First-principles data

* substrate-free ZrO2 film with a thickness of 6 cation layers, cut parallel to the (001) plane of the polar Pca21 crystal, polar axis c, with 1 HF taken up on each face per 27 Å² cell, faces named by its polarization as cut: one-shot HSE06 on r2SCAN+rVV10 orbitals and geometries (remark: not checked against measurements; the film left that phase as it relaxed, and what it became depends on the search; sensitive to the arrangement of H; the k-mesh can miss a band edge) ionization potential E_vac − E_VBM at the positively polarized surface 8.30 eV, IP (P⁻ surface) 8.50 eV, EA (positive polar face) 2.75 eV, EA of the negatively polarized surface 2.95 eV, theoretical E_gap (counting any surface states) 5.55 eV
* m-Hf0.5Zr0.5O2 (111) slab in vacuum (P21/c, 5 cation layers), Hf and Zr in alternate planes, with 4 H2O taken up on each face per 49 Å² cell: r2SCAN+rVV10 (remark: not checked against measurements; sensitive to the arrangement of H; the k-mesh can miss a band edge) ionisation energy on the higher-vacuum-level side 6.42 eV, ionisation energy on the lower-vacuum-level side 6.30 eV, electron affinity of the surface with the higher vacuum level 2.02 eV, electron affinity (EA) on the lower-vacuum-level side 1.90 eV, theoretical E_gap (counting any surface states) 4.41 eV
* substrate-free HfO2 film with a thickness of 12 cation layers, cut parallel to the (101) plane of the polar Pca21 crystal, polar axis c, bare: r2SCAN+rVV10 (remark: not checked against measurements; it may have no barrier to the lower form; only metastable; the k-mesh can miss a band edge) ionization potential E_vac − E_VBM at the positively polarized surface 2.66 eV, IP (P⁻ surface) 6.76 eV, EA (positive polar face) 1.88 eV, EA of the negatively polarized surface 5.99 eV, theoretical E_gap (counting any surface states) 0.77 eV